DFT results

- an extra Ga atom in phosphosilicate glass with one P to eight Si, charge +1, Fermi level at mid-gap, mean over cells' lowest sites: r2SCAN+rVV10 on r2SCAN geometries (remark: not checked against measurements; the glass is a bond-switching model) solution energy (against bulk Ga) 0.48 eV, solution energy (against a free Ga atom) -2.55 eV
- silicon (001)-2x1 passivated with chlorine except at the sites involved, reaction GeH3Cl(g) → GeH3* + Cl* (dissociative adsorption) at the two atoms of one dimer (bare Si and bare Si), simulation cell of area 2.36 nm²: rev-vdW-DF2//r2SCAN+rVV10 (remark: r2SCAN+rVV10 missed its lab check on barriers) activation barrier (from the adsorbed state) 0.15 eV, transition-state energy (relative to the separated reactants) -0.74 eV, reverse barrier 1.88 eV
- an extra Al atom in amorphous InGaZnO4, charge +3, mean over cells: HSE06 on r2SCAN geometries (remark: not checked against measurements; a learned potential made the glass; a lower path may be missing) barrier to migrate 10 Å from its lowest site 3.36 eV
- ZnInGaO4 (indium gallium zinc oxide) (R3m, no. 160), In-site Y (Y_In), ordered model, q = 0, orientational average: HSE06 (partly with r2SCAN force constants) + T-matrix and Boltzmann transport (remark: the same calculation in r2SCAN missed its lab check; the real, disordered material conducts heat much less well) threshold defect concentration (lowering the lattice thermal conductivity at 300 K by 10%) 5e+20 cm⁻³
- TiSi (titanium monosilicide) (Pnma, no. 62), anti-site disordering, S_LRO = 0.90, versus 1 for the ordered crystal and 0 for random site occupancy: r2SCAN on PBEsol geometries (remark: run without spin, though such a defect may be magnetic) density of states at the Fermi level 0.45 states/(eV atom), energy above the perfect crystal 0.153 eV/atom
- amorphous ternary oxide containing indium and gallium in a mole ratio of 3 to 1, In atom (neighbours O at 2.12, 2.12, 2.18, 2.19 and 2.23 Å; nearest metal Ga at 3.30 Å; 5.07 Å from the defect) at an O vacancy (charge +1; the missing O was bonded to 4 In; nearest metals In at 2.0 Å, In at 2.2 Å, In at 2.3 Å, In at 3.0 Å and Ga at 3.2 Å): DFT-r2SCAN (remark: a learned potential made the glass; it may ionize in a larger cell; this form is never the stable one in HSE06) net s spin on the atom (in its PAW sphere) 0.005 electrons, net p spin on the atom (in its PAW sphere) 0.000 electrons, net d spin on the atom (in its PAW sphere) 0.000 electrons
- C dangling bond on a top-layer C_Si antisite back-bonded to three C atoms near the polar-face SiO2/4H-SiC interface (model 4), 0.9 Å into the 4H-SiC from interface 1, the Si face, (0001), of 4H-SiC against SiO2, total charge 0, reaction: C-H → bare C + H in a nearby bond: RPBE + transition-state theory with a kT/h prefactor (remark: one path at one site in one model; the products have a lower arrangement; the same calculation in HSE06 missed its lab check) log10 of the zero-point-corrected reverse rate per second (at 125 °C) 0.9, log10 of the zero-point-corrected reverse rate per second (at 400 °C) 6.0
- the gas-phase reaction SiH2F2 → SiF2 + H2: optB88-vdW//PBE0-D3(BJ) (remark: not checked against measurements) reaction enthalpy at 298 K 121.1 kJ/mol
- surface-bound atomic hydrogen on copper (100), 1.7 hydrogen atoms per square nanometre, energetically most favourable site: rev-vdW-DF2 vibrational frequency of H in the fixed host (lowest of three modes) 463 cm⁻¹, vibrational frequency of H in the fixed host (middle of three modes) 473 cm⁻¹, vibrational frequency of H in the fixed host (highest of three modes) 667 cm⁻¹
- Al adsorbed on free-standing single-layer 2H-WS2: DFT-HSE06 (remark: a carrier spreads over the cell; such sites, shapes and spins missed their lab check) net spin moment (charge 0) 1 μB, distance from the Al atom to its nearest neighbour, S (charge 0) 2.62 Å, height of the Al atom above the sheet's outer atomic plane (charge 0) 1.84 Å, Bader charge of the Al atom (charge 0) 0.95 e
- one F atom replacing one O atom in amorphous In-Ga-Zn oxide (In:Ga:Zn atomic ratio 1:3:6), on a threefold-coordinated O site with Ga (1.82, 1.83 Å) and Zn (1.98 Å) neighbors in the pristine host: HSE06 (relaxed in HSE06) (remark: a learned potential made the glass; not checked against measurements; one site in one model) reaction energy of filling the O vacancy (negative if favourable) (from ½F2, charge 0 when empty and +1 when filled, Fermi level at the conduction band minimum) -3.54 eV, reaction energy of filling the O vacancy (negative if favourable) (from ½F2, charge +2 when empty and +1 when filled, Fermi level at the conduction band minimum) -4.96 eV
- SiO2 (P3121), α-quartz structure, in shear on (0001) along [-12-10], other stresses relaxed: DFT-r2SCAN (remark: the indices depend on the axes' setting, which may be turned 180° about c from the usual one) stiffness of the softest long-wavelength acoustic wave (at 7% shear strain) 25.0 GPa, stiffness of the softest long-wavelength acoustic wave (at 10.5% shear strain) 20.5 GPa
- Ru(0001)-(2×2) with 0.25 ML of O in hcp sites, I atom (bonded to 3 Ru of the surface; one of 3 alike) of reacted SiI4 (split into ISi (on O and Ru) and 3 × I (on Ru)), surface coverage 0.99 nm⁻²: PBEsol ΔSCF on r2SCAN+rVV10 geometries (remark: not checked against measurements; other products may be lower) core-level I 3d5/2 binding-energy shift (relative to I bonded to Si in gaseous SiI4, after adding the adsorbate-free surface's work function) -1.42 eV
- Cu2O(100) with 5.6×10¹⁴ cm⁻² bridging OH (copper native oxide model), reaction O-[C6H11]* + Hf(NMe2)4 → O-Hf(NMe2)3* + [C6H11]NMe2 (Hf(NMe2)4 = tetrakis(dimethylamido)hafnium) at a full inhibitor layer of 3-hexyne (bound by hexyne + H* → C6H11*; 2.8 per nm²), supercell area of 1.43 nm²: rev-vdW-DF2//r2SCAN+rVV10 (remark: not checked against measurements; a higher saddle may lie on the way; from a constrained structure, not a true saddle) transition-state energy (relative to the separated reactants) 2.95 eV, activation barrier (from the adsorbed state) 3.44 eV
- reaction Ir(C2H4)2(Cp)* → Ir(C2H4)(Cp)* + C2H4* on Ir(111): RPBE//rev-vdW-DF2 (remark: only an estimate, as no saddle converged; the reactant is unbound in this method, so this means little) activation barrier from the adsorbed reactant 1.37 eV
- clean (110) facet of W, reaction [C5H4N]* + HfCl4 → Cl* + [C5H4N]HfCl3* at a full inhibitor layer of pyridine (bound by pyridine → C5H4N* + ½ H2; 4.7 per nm²), 1.48 nm² supercell, gas pressure 10 Pa: transition-state theory on r2SCAN+rVV10 (remark: not checked against measurements; a higher saddle may lie on the way; with estimated vibrations) log10 of the prefactor of the reaction from the adsorbed state in s⁻¹ (250 °C) 13.1
- originally adsorbate-free amorphous HfO2 following an uptake of 10.0 HCl per nm², cell area 1.20 nm²: r2SCAN+rVV10 (remark: a rebuilt layer, which a real surface needn't reach; one patch of a glass that a learned potential made) highest occupied level of the slab's upper half (relative to vacuum) -8.05 eV, lowest unoccupied level of the slab's upper half (relative to vacuum) -3.66 eV
- clean Ag(111) single-crystal surface, ordered monolayer of the phosphonic acid C4H11O3P (R-PO(OH)2 → RPO3H* + ½ H2, R = butyl), packing density 4.63 molecules/nm², 1 per supercell: optB88-vdW on rev-vdW-DF2 geometries (remark: not checked against measurements; noisy by about 0.05 eV) work function of the uncoated surface 4.78 eV
- the reaction MoO2(NH)* → MoO2N* + H* on Mo/N-terminated β-Mo2N(001): harmonic transition-state theory on r2SCAN+rVV10//rev-vdW-DF2 (remark: the same calculation in rev-vdW-DF2 missed its lab check on barriers) log10 of the forward rate constant in s⁻¹ (200 °C) 0.8, log10 of the forward rate constant in s⁻¹ (300 °C) 3.0, log10 of the forward rate constant in s⁻¹ (400 °C) 4.5, log10 of the backward rate constant in s⁻¹ (300 °C, per site at unit coverages) 1.9
- amorphous TiO2 with 4.1 OH per nm², reaction Mo(cht)(CO)3 → Mo(cht)(CO)2* + CO (Mo(cht)(CO)3 = tricarbonyl(cycloheptatriene)molybdenum), 1.46 nm² cell: HSE06-D3(BJ)//r2SCAN+rVV10 (remark: not checked against measurements; one patch of a glass that a learned potential made) reaction energy (from the separated reactants to the adsorbed products) -0.04 eV, reaction energy (from the separated reactants to the separated products) 0.18 eV, desorption energy of the gaseous product 0.22 eV
- polar orthorhombic (Pca21) Hf0.5Zr0.5O2 with Er on 6.25% of the cation sites and compensating vacancies on 1.56% of the O sites, stress-free, one quasi-random Hf15Zr15Er2O63 cell: r2SCAN+rVV10 volume per cation site 33.83 Å³, mean polar displacement of the anions from their fluorite sites 0.272 Å
- I adatom on the Al-terminated (110) surface of γ-TiAl: rev-vdW-DF2 (remark: this method missed its lab check) adsorption energy (negative if bound) -2.59 eV, formation energy (against HI(g) and H2(g)) -1.46 eV
- zinc blende AlN doped with 41.7% Lu on the cation sites, zero stress, one Al28Lu20N48 special quasirandom structure (SQS): DFT-PBEsol (remark: not checked against measurements) energy relative to the wurtzite phase 99.1 meV per formula unit
- molecule of O2 occupying an interstice of the amorphous In2O3 network, EF = EC, O2 gas reference: DFT-r2SCAN (remark: a learned potential made the glass; not checked against measurements, and a related check on crystals missed; without dispersion) standard deviation over sites beside voids of the formation energy (charge 0) 0.24 eV, standard deviation over sites beside voids of the formation energy (charge -1) 0.36 eV, standard deviation over sites beside voids of the formation energy (charge -2) 0.38 eV
- gaseous Ga(guan), guan: N,N'-diisopropyl-2-dimethylamidoguanidinato: PBE0-D3(BJ) dipole moment 3.98 D, HOMO energy -5.43 eV, calculated HOMO-LUMO gap 4.74 eV, zero-point energy 759.7 kJ/mol, standard entropy at 298 K 542 J/(mol K), harmonic wavenumber of the strongest infrared band 1524 cm-1
- layer of adsorbed NH2 on Ni/Si-terminated NiSi(010) (lattice parameters b < a < c), A = 1.16 nm²: rev-vdW-DF2 (remark: not checked against measurements; the surface itself rearranges; at best metastable in rev-vdW-DF2; lies above a mixture of thinner and denser layers in rev-vdW-DF2) mean formation energy per adsorbate (10.4 per nm², against NH3(g) and H2(g)) -0.44 eV
- scission of the Si-N bond of Si(NH2)2F-NHSiH3 (a Si3N4 model cluster) by HF2⁻ in aqueous solution, microsolvated by 6 extra waters, 1 mol/L etchant, associative route, not the most favorable path found: ωB97M-V/SMD//B3LYP-D4 (remark: this method missed its lab check; ωB97M-V's Si-N barriers are far below those from measured etch rates) Gibbs energy barrier at 25 °C (largest rise from the reactants or any minimum reached first) 58.2 kJ/mol
- amorphous Si3N4 with 4.3×10¹⁴ cm⁻² NH2 and 4.3×10¹⁴ cm⁻² NH, reaction N-H* + MoO2Cl2 → N-MoO2Cl* + HCl at a full inhibitor layer of 1,2,4-triazole (bound by triazole + NH2* → C2H2N3* + NH3; 3.4 per nm²), supercell area of 1.16 nm²: HSE06-D3(BJ)//r2SCAN+rVV10 (remark: not checked against measurements; its edge-sharing tetrahedra may be unusually reactive; one patch of a glass that a learned potential made; the slab has a lower form) transition-state energy (relative to the separated reactants) 0.40 eV, activation barrier (from the adsorbed state) 1.73 eV
- amorphous Al2O3 surface bearing 7.2 OH groups per nm², reaction O-H* + AlMe2(OiPr) → O-AlMe(OiPr)* + CH4 (AlMe2(OiPr) = isopropoxodimethylaluminium) at a full inhibitor layer of aniline (bound by aniline + OH* → C6H6N* + H2O; 4.5 per nm²), 1.11 nm² supercell, gas pressure 10 Pa: transition-state theory on ωB97M-V//r2SCAN+rVV10 (remark: not checked against measurements; one patch of a glass that a learned potential made; the slab has a lower form; with estimated vibrations) Arrhenius activation energy of the reaction from the adsorbed state (250 °C) 1.07 eV, log10 of the rate constant of the reaction from the adsorbed state in s⁻¹ (250 °C) -2.0, log10 of the reaction probability per collision (250 °C) -14.8
- gas-phase reaction ScCl3 → ScCl2 + Cl: RPBE//PBE0-D3(BJ) (remark: not checked against measurements) reaction enthalpy at 298 K 478.1 kJ/mol
- planar-constrained hexagonal h-GaN with 4.17% of the cations replaced by Lu, zero stress, one Ga46Lu2N48 special quasirandom structure (SQS): DFT-PBEsol (remark: not checked against measurements) energy relative to the wurtzite phase 432.1 meV per formula unit
- amorphous multicomponent oxide with In, Ga and Zn cations in a mole ratio of 1:1:2, O atom (bonded to 2 In and 2 Zn; 3.92 Å from the defect) at an O vacancy holding one H (charge -1; as H on metal; the missing O was bonded to 2 Ga and 1 Zn; nearest metals In at 1.8 Å, Zn at 2.1 Å, Ga at 2.7 Å, In at 3.0 Å and Ga at 3.1 Å): DFT-r2SCAN (remark: such values missed their lab check; a learned potential made the glass; it may ionize in a larger cell; metals trap two of the electrons, and in HSE06 such forms are almost never as stable as charge +1) quadrupole coupling C_Q of ¹⁷O 1.03 MHz, field-gradient asymmetry η 0.51